Simulation summary

Q: What does r2SCAN give for tetragonal Cs₂ZnF₅ (No. 123) (+2% biaxial strain in the (001) plane)?
A: The V/N is 21.9 Å³ per atom.

Q: What does SevenNet-0 (machine-learned potential) give for trigonal GaAl₂N₃ (No. 164) (at 2 GPa)?
A: The V/N is 8.6 Å³ per atom.

Task: estimate the PET-OMAD-S+D3(BJ) (machine-learned potential) result for monoclinic LiScCl₄ (No. 10).
Answer: V/N 21.0 Å³ per atom

Q: What does r2SCAN+SOC give for trigonal CsZnBiF₆ (No. 149)?
A: The V/N is 20.9 Å³ per atom.

Task: estimate the LDA result for Pt2Te2SeS (Pm) (remark: doubtful: it relaxed to a cell whose proportions differ from the given one's by over 8%).
Answer: V/N 20.8 Å³ per atom

Q: What does HSE06 give for MoGe (P213)?
A: The V/N is 15.1 Å³ per atom.

Q: What does PET-MAD-S 1.6 (machine-learned potential) give for orthorhombic Rb₂PdS₂ (No. 71)?
A: The V/N is 26.3 Å³ per atom.

Task: estimate the r2SCAN result for tetragonal Pb₂Fe₂OS₂F₂ (No. 139) (at 6 GPa).
Answer: V/N 15.5 Å³ per atom

Task: estimate the PET-MAD-S 1.6 (machine-learned potential) result for hexagonal V₃Ag₄ (No. 191).
Answer: V/N 15.9 Å³ per atom

Task: estimate the MACE-MPA-0+D3(BJ) (machine-learned potential) result for CsRbGeBr4 (I4mm) (+1% biaxial strain in the (110) plane).
Answer: V/N 38.6 Å³ per atom

Task: estimate the r2SCAN result for tetragonal Sr₂GaNbO₆ (No. 87).
Answer: V/N 12.3 Å³ per atom

Task: estimate the r2SCAN result for tetragonal Al₂BAs₃ (No. 119).
Answer: V/N 19.7 Å³ per atom

Task: estimate the rev-vdW-DF2 result for hexagonal ordered Ta₀.₇₅Nb₀.₂₅N (No. 187).
Answer: V/N 10.9 Å³ per atom

Q: What does mBEEF give for tetragonal RbLiTe (No. 129)?
A: The V/N is 32.4 Å³ per atom.

Q: What does r2SCAN give for cubic CaLaRh₂ (No. 225)?
A: The V/N is 21.2 Å³ per atom.

Task: estimate the vdW-DF-cx result for orthorhombic Sc₂Cd (No. 63).
Answer: V/N 21.8 Å³ per atom